When the reaction O-AlEt2* + H2O + H2O → O-AlEt(OH)* + C2H6 + H2O (co-reactant's ligand exchange; following O-H* + AlEt3 → O-AlEt2* + C2H6; the grafted Al is bonded to one O and one OH of the surface) on α-cristobalite SiO2(101) with 4.9 Q3 silanols (single Si-OH) per nm² (slab model with a 1.63 nm² lateral cell) is calculated with transition-state theory on ωB97M-V//r2SCAN+rVV10 with a CCSD(T) cluster correction (remark: r2SCAN+rVV10 missed its lab check on barriers), the base-10 logarithm of the rate constant (s⁻¹) at 100 °C, with the adsorbed state as the initial state is 1.3, the base-10 logarithm of the rate constant (s⁻¹) at 200 °C, with the adsorbed state as the initial state is 3.5, the base-10 logarithm of the rate constant (s⁻¹) at 300 °C, with the adsorbed state as the initial state is 5.0 and the base-10 logarithm of the rate constant (s⁻¹) at 400 °C, with the adsorbed state as the initial state is 6.0.